Calculated properties

Formula & Symmetry & System & Method & Remark & Result \\
\hline
a-InGaZnO (In:Ga:Zn = 5:1:3) & - & O atom (bonded to 2 In and 1 Ga; 2.79 Å from the defect) at interstitial H (charge +1; as a hydroxyl; nearest metals Zn at 2.4 Å, Ga at 2.4 Å, In at 2.4 Å, In at 2.5 Å and Zn at 2.6 Å) & r²SCAN & not checked against measurements; a learned potential made the glass; without the cell's charged background, about 0.2 eV higher per unit of positive charge; with the core hole its sign may differ & initial-state O 1s binding-energy shift (relative to its element's mean in the defect-free film) 0.06 eV; initial-state O 1s binding-energy shift (relative to the same atom without the defect) 0.03 eV \\
oxidation by H$_{2}$O$_{2}$(aq) combined with F⁻ of the silicon-germanium bond in the SiH$_{2}$(OH)-GeH$_{3}$ cluster used to model SiGe & - & microsolvated by 3 additional waters, 1 M etchant with its components preassociated, oxidation via a stepwise route & r2SCAN-D4/SMD//B3LYP-D4 & this method missed its lab check & Gibbs energy of the product complex relative to the separated reactants (25 °C) -440.7 kJ/mol \\
diffusion of the pair of substitutional S and a vacancy on Si sites along the coincidence interface of Si-terminated CoSi2(111) with Ta-terminated WC-type TaN(0001) & - & 7:12 supercell match, relative rotation 10.9°, with the strain (-2.2% and -2.2%) applied to TaN & RPBE & the same calculation in r2SCAN missed its lab check; an idealized interface & segregation energy from the same defect in bulk CoSi2 (negative if bound) -1.58 eV \\
α-aluminium oxide & R$\bar{3}$c, rhombohedral & $\mathrm{Ge_{Al}}$-$\mathrm{Ge_{Al}}$ complex, charge -1, spin 1/2, about C1 symmetry, nucleus: O with 3 Al at 1.82 to 1.94 Å and 1 Ge at 2.04 Å, 2.04 Å from the atom with the most spin & PBEsol on HSE06 geometries & this charge is never the stable one & isotropic ¹⁷O hyperfine coupling a -141 MHz; axial ¹⁷O hyperfine coupling b (A∥ = a + 2b) -24.0 MHz; quadrupole coupling eQVzz/h of ¹⁷O 2.08 MHz; net spin on the atom (in its Voronoi cell) 0.152 electrons \\
a-InGaZnO (In:Ga:Zn = 5:1:6) & - & In atom (neighbours O at 2.11, 2.16, 2.18, 2.18 and 2.37 Å; H at 1.83 Å; nearest metal Zn at 3.09 Å; 1.83 Å from the defect) at interstitial H (charge -1; as H on metal; nearest metals In at 1.8 Å, Ga at 2.2 Å, Zn at 2.6 Å, Zn at 2.7 Å and Ga at 2.9 Å) & LAK on r2SCAN geometries & such values missed their lab check, which had only other elements; a learned potential made the glass; usually not the lowest form at this charge; the sign means little, as η is near 1 & quadrupole coupling C_Q of ¹¹⁵In -221 MHz; field-gradient asymmetry η 0.89 \\
F/Cu(100) with 7.9 F atoms nm⁻² adsorbed on the originally clean surface & - & removal of one surface atom as Cu(g), 1.01 nm² supercell & rev-vdW-DF2//r2SCAN+rVV10 & not checked against measurements; an upper bound & removal energy (at the easiest site found, with any ligands taken from the surface) 3.71 eV \\
NH$_{2}$O⁻-induced Si–Si bond breaking in water at a Si(OH)F-Si edge position of the H-passivated Si10 cage mimicking Si(100) & - & with 3 extra explicit water molecules and 1 M etchant, via an associative route & r2SCAN-D4/SMD//B3LYP-D4 & this method missed its lab check; the change with temperature is unreliable & log10 of the Eyring rate per bond in s⁻¹ (80 °C, 1 mol/L of etchant) 9.5 \\
RhSi & Pnma & dissolved Ru, rich limits set by the pure elements or spontaneous vacancies, ignoring other compounds & optB86b-vdW on r2SCAN geometries & not checked against measurements & equilibrium activation energy of diffusion as an interstitial, from its most stable site (Rh-rich) 3.75 eV; equilibrium activation energy of diffusion as an interstitial, from its most stable site (Si-rich) 5.31 eV \\
β-Si3N4 & P63/m & Tc on Si's site, net spin 3 μB at charge -4 and 2 μB at charge -5 & HSE & one charge is never the lowest (negative U); an unsure charge correction; such barriers missed their lab check, and real ones can be far lower & classical capture barrier from the configuration-coordinate curves (electron capture at charge -4) 0.11 eV; Marcus capture barrier (electron capture at charge -4) 0.12 eV \\
zinc-blende GaP & F-43m & Zn migration by the vacancy mechanism, path: the lowest for long-range travel, on Ga's site, paired with a vacancy of Ga, charge -4 & r²SCAN & the pair may not be bound; a rival form or path lies close; not checked against measurements & lowest principal value of the saddle's elastic dipole less the ground state's orientation average (positive if it expands the crystal) -3.9 eV; middle principal value of the saddle's elastic dipole less the ground state's orientation average (positive if it expands the crystal) -0.7 eV; highest principal value of the saddle's elastic dipole less the ground state's orientation average (positive if it expands the crystal) 5.5 eV \\
HfZrO4 & Pc & C on O's site next to C on O's site, polar orthorhombic phase, Hf and Zr in alternate (001) planes, charge +1, spin 1/2, on the O site with 2 Hf and 2 Zr at a mean 2.19 Å and the O site with 2 Hf and 2 Zr at a mean 2.19 Å, about C1 symmetry, nucleus: O with 2 Hf at 2.11 to 2.24 Å and 2 Zr at 2.12 to 2.37 Å, 3.5 Å from the atom with the most spin & HSE & this charge is never the stable one & net p spin on the atom (in its PAW sphere) 0.015 electrons \\
the gas-phase abstraction TaBr5 + GeH3 → TaBr4 + GeH3Br & - & - & r2SCAN-D4 on a saddle from the learned potential OrbMol-v2 & not checked against measurements; DFT didn't confirm this saddle; strong spin-orbit coupling is left out & transition-state electronic energy relative to the separated reactants (doublet path) -51.4 kJ/mol \\